Q: What does r2SCAN give for trigonal W₂TiHfC₄ in P3̄m1, No. 164?
A: The K_0 is 326 GPa.

Q: What does r2SCAN give for a neutral tin vacancy in tetragonal SnGe₂Si in I4̄2d, No. 122?
A: The M_tot(with vacancy) − M_tot(pristine) is 0.00 μ_B.

Q: What does the study of doping limits (r²SCAN, against HSE06's band edges) give for monoclinic Ga₄AuNa₃Si₈O₂₄ in P2, No. 3?
A: The p-type doping limit relative to the valence band maximum is 0.17 eV and the n-type doping limit below the CBM is 4.71 eV.

Task: estimate the r2SCAN result for rhombohedral Pd₉Mg₂Ca in R3̄, No. 148.
Answer: density ρ 9.11 g cm⁻³, cohesive energy E_c 3.97 eV/atom and DOS(E_F) 0.412 per eV per atom

Q: What does r2SCAN give for Sr2V2AsO3 in P4/nmm?
A: The density ρ is 5.42 g cm⁻³, the cohesive energy E_c is 5.34 eV/atom and the DOS(E_F) is 0.301 per eV per atom.

Q: What does r²SCAN, from the Fermi surface give for IrBe in Pm-3m?
A: The directionally averaged Drude plasma energy is 10.07 eV.

Q: What does r2SCAN give for a (101) slab of orthorhombic OsMgB₂ in Pnma, No. 62?
A: The surface energy is 1.86 J/m^2.

Task: estimate the r2SCAN result for a (001) slab of orthorhombic Ca₂BCN in Cmcm, No. 63.
Answer: surface energy 0.81 J/m^2

Task: estimate the r2SCAN result for trigonal Hf₆CN₂ in P3̄1m, No. 162.
Answer: density ρ 12.98 g cm⁻³, decomposition energy ΔE_d (compound minus competing phases) 19 meV per atom, cohesive energy E_c 7.31 eV/atom and DOS(E_F) 0.81 per eV per atom

Task: estimate the r2SCAN result for Ba8Hf3Sb4O24 in Pm-3m.
Answer: mean atomic volume 14.5 Å³/atom

Task: estimate the r2SCAN result for rhombohedral Sn₁₆In₁₅AgO₅₆ in R3̄, No. 148.
Answer: magnetization M 0.00 μB/atom

Q: What does r2SCAN give for tetragonal Ir₃Y₄ in I4/mmm, No. 139?
A: The ΔH_f is -0.78 eV/atom.

Task: estimate the r2SCAN result for trigonal CaBAsO₅ in P3₁, No. 144.
Answer: density ρ 3.72 g cm⁻³, decomposition energy ΔE_d (compound minus competing phases) 6 meV per atom and cohesive energy E_c 5.54 eV/atom
Measurements on CaBAsO5 (hexagonal) find a density of 3.7 g/cm³.

Q: What does r2SCAN give for hexagonal Co₄YB in P6/mmm, No. 191?
A: The K_0 is 165 GPa.

Q: What does r²SCAN+U+rVV10 give for a (001) slab of monoclinic Nb₂CuSr₃O₉ in C2/m, No. 12?
A: The surface energy is 1.18 J/m^2.

Task: estimate the r²SCAN+rVV10 result for orthorhombic Al₂KO₂N in Amm2, No. 38.
Answer: density ρ 3.11 g cm⁻³, decomposition energy ΔE_d (compound minus competing phases) 147 meV per atom and cohesive energy E_c 5.46 eV/atom

Task: estimate the r2SCAN result for a neutral Zn vacancy in Hg2CdZnS4 in P2 (Zn-rich).
Answer: E_f 3.99 eV

Task: estimate the r2SCAN result for a (411) slab of cubic TaTl₃S₄ in I4̄3m, No. 217.
Answer: surface energy 0.21 J/m^2

Task: estimate the r²SCAN+rVV10 result for a (101̄0) slab of hexagonal Cu₃As in P6₃/mmc, No. 194.
Answer: vacuum work function 4.91 eV

Task: estimate the r2SCAN result for rhombohedral GaHf₂C in R3̄m, No. 166.
Answer: mean atomic volume 16.1 Å³/atom

Q: What does r2SCAN give for orthorhombic PdMn₄ in Immm, No. 71?
A: The density ρ is 7.32 g cm⁻³, the decomposition energy ΔE_d (compound minus competing phases) is 7 meV per atom, the cohesive energy E_c is 3.61 eV/atom and the DOS(E_F) is 0.51 per eV per atom.

Task: estimate the r²SCAN+rVV10 result for ZrS2 in P21/m.
Answer: magnetization M 0.00 μB/atom

Q: What does PBEsol give for orthorhombic NiTaB₂ in Cmcm, No. 63?
A: The G is 197 GPa and the Young's modulus E is 489 GPa.

Task: estimate the HSE06 result for tetragonal Cd₂SiTe₄ in I4̄, No. 82.
Answer: theoretical VBM–CBM gap 1.85 eV

Q: What does HSE06 give for wurtzite-kesterite ZnCu₂GeO₄?
A: The theoretical minimum direct band gap is 1.16 eV, the theoretical band gap with SOC is 1.05 eV, the density ρ is 5.65 g cm⁻³ and the decomposition energy ΔE_d (compound minus competing phases) is 109 meV per atom.

Q: What does r2SCAN give for a neutral selenium vacancy in orthorhombic WFr₃AsSe₃ in Pnma, No. 62?
A: The M_tot(with vacancy) − M_tot(pristine) is 0.00 μ_B.

Q: What does r2SCAN give for the (010) surface of La2SiSb in Cmcm?
A: The surface energy is 0.57 J/m^2.

Task: estimate the r2SCAN result for W2Co3Si in P63/mmc.
Answer: G 175 GPa and Young's modulus E 443 GPa

Task: estimate the r2SCAN result for orthorhombic ZnEr₂Si₃ in Fmmm, No. 69.
Answer: ΔH_f -0.67 eV/atom

Task: estimate the HSE06+D3 result for GaSBr in R3m.
Answer: mean atomic volume 24.2 Å³/atom

Task: estimate the r2SCAN result for HgZn2Si3As6 in I212121.
Answer: hydrogenic donor binding energy 4.8 meV, orbit radius of a donor electron in the hydrogenic model 100.4 Å and ε_static (point-charge screening) 14.8

Task: estimate the r2SCAN result for Zr2VSi2 in P4/mbm.
Answer: density ρ 5.62 g cm⁻³, decomposition energy ΔE_d (compound minus competing phases) 57 meV per atom, cohesive energy E_c 5.90 eV/atom and DOS(E_F) 0.55 per eV per atom